Computed values

With r2SCAN, we obtain for Zr6AlC4 (Cmcm) a plasma frequency of 2.93 eV, a rms Fermi velocity of 3.54 ×10⁵ m/s, a resistivity times mean free path of 22.8 ×10⁻¹⁶ Ω m², a lowest plasma frequency of 1.85 eV, a highest plasma frequency of 3.73 eV and a resistivity times mean free path along best axis of 15.4 ×10⁻¹⁶ Ω m².
Calculations on monoclinic Pt8PdNi2 (C2/m, no. 12) with r2SCAN yield a plasma frequency of 4.28 eV, a rms Fermi velocity of 3.25 ×10⁵ m/s, a resistivity times mean free path of 10.3 ×10⁻¹⁶ Ω m², a lowest plasma frequency of 4.20 eV, a highest plasma frequency of 4.32 eV and a resistivity times mean free path along best axis of 9.33 ×10⁻¹⁶ Ω m².
Calculations on monoclinic Al2Eu2SrGe4 (C2/m, no. 12) with r2SCAN yield a plasma frequency of 0.95 eV, a rms Fermi velocity of 2.57 ×10⁵ m/s, a resistivity times mean free path of 161 ×10⁻¹⁶ Ω m², a lowest plasma frequency of 0.70 eV, a highest plasma frequency of 1.25 eV and a resistivity times mean free path along best axis of 105 ×10⁻¹⁶ Ω m².
With r2SCAN, we obtain for hexagonal Ta2SiC (P63/mmc, no. 194) a plasma frequency of 4.58 eV, a rms Fermi velocity of 6.27 ×10⁵ m/s, a resistivity times mean free path of 15.5 ×10⁻¹⁶ Ω m², a lowest plasma frequency of 4.12 eV, a highest plasma frequency of 5.38 eV and a resistivity times mean free path along best axis of 11.8 ×10⁻¹⁶ Ω m².